DFT results

[transition-state theory on HSE06-D3(BJ)//r2SCAN+rVV10] hydroxylated m-ZrO2(-111) slab carrying 4.5 bridging OH per nm², bis(ethylcyclopentadienyl)ruthenium adsorbed on a full inhibitor layer of trimethoxy(propyl)silane (bound by Si(nPr)(OMe)3 + H* → SiC5H13O2* + CH4O; 2.3 per nm²), 1.33 nm² slab cell, gas phase at 10 Pa (remark: not checked against measurements; with estimated vibrations): log10 of the equilibrium fractional coverage by the intact molecule at 250 °C, ignoring reactions = -7.7
[transition-state theory on r2SCAN+rVV10] model native oxide of Mo: a-MoO3, 4.1 OH nm⁻², HfCl4 adsorbed on a full inhibitor layer of 3-hexyne (bound by hexyne + H* → C6H11*; 2.7 per nm²), less one molecule per cell,, 1.46 nm² slab cell, gas phase at 10 Pa (remark: not checked against measurements; one patch of a glass that a learned potential made; with estimated vibrations): log10 of the equilibrium fractional coverage by the intact molecule at 250 °C, ignoring reactions = -3.2
[transition-state theory on HSE06-D3(BJ)//r2SCAN+rVV10] a-SiO2 with an OH site density of 4.1 sites/nm², bis(ethylcyclopentadienyl)ruthenium adsorbed on a full inhibitor layer of butyltrihydroxysilane (bound by Si(nBu)(OH)3 + H* → SiC4H11O2* + H2O; 2.8 per nm²), less one molecule per cell,, 1.45 nm² slab cell, gas phase at 10 Pa (remark: not checked against measurements; one patch of a glass that a learned potential made; the slab has a lower form; with estimated vibrations): log10 of the equilibrium fractional coverage by the intact molecule at 250 °C, ignoring reactions = -4.5
[transition-state theory on rev-vdW-DF2//r2SCAN+rVV10] bare (111) face of platinum, HfCl4 adsorbed on a full inhibitor layer of aniline (bound by aniline → aniline*; 1.8 per nm²), less one molecule per cell,, 1.67 nm² slab cell, gas phase at 10 Pa (remark: not checked against measurements; with estimated vibrations): log10 of the equilibrium fractional coverage by the intact molecule at 250 °C, ignoring reactions = 0.0
[transition-state theory on ωB97M-V//r2SCAN+rVV10] NH2/NH-terminated amorphous Si3N4 (4.3 NH2/nm², 4.3 NH/nm²), bis(ethylcyclopentadienyl)ruthenium adsorbed on a full inhibitor layer of 1,2,4-triazole (bound by triazole + NH2* → C2H2N3* + NH3; 3.4 per nm²), 1.16 nm² slab cell, gas phase at 10 Pa (remark: not checked against measurements; one patch of a glass that a learned potential made; the slab has a lower form; with estimated vibrations): log10 of the equilibrium fractional coverage by the intact molecule at 250 °C, ignoring reactions = -5.5
[transition-state theory on r2SCAN+rVV10] bare (0001) face of ruthenium, tetrakis(dimethylamido)hafnium adsorbed on a full inhibitor layer of butanethiol (bound by BuSH → C4H9S* + ½ H2; 5.7 per nm²), 1.57 nm² slab cell, gas phase at 10 Pa (remark: not checked against measurements; with estimated vibrations): log10 of the equilibrium fractional coverage by the intact molecule at 250 °C, ignoring reactions = -10.5
[transition-state theory on rev-vdW-DF2//r2SCAN+rVV10] bare (111) face of copper, tetrakis(tert-butoxo)hafnium adsorbed on a full inhibitor layer of butylphosphonic acid (bound by BuPO3H2 → PC4H10O3* + ½ H2; 5.4 per nm²), 1.48 nm² slab cell, gas phase at 10 Pa (remark: not checked against measurements; with estimated vibrations): log10 of the equilibrium fractional coverage by the intact molecule at 250 °C, ignoring reactions = -12.9
[transition-state theory on r2SCAN+rVV10] a-Al2O3 with an OH site density of 7.2 sites/nm², MoO2Cl2 adsorbed on a full inhibitor layer of trichloro(propyl)silane (bound by Si(nPr)Cl3 + H* → SiC3H7Cl2* + HCl; 2.7 per nm²), less one molecule per cell,, 1.11 nm² slab cell, gas phase at 10 Pa (remark: not checked against measurements; one patch of a glass that a learned potential made; the slab has a lower form; with estimated vibrations): log10 of the equilibrium fractional coverage by the intact molecule at 400 °C, ignoring reactions = -5.7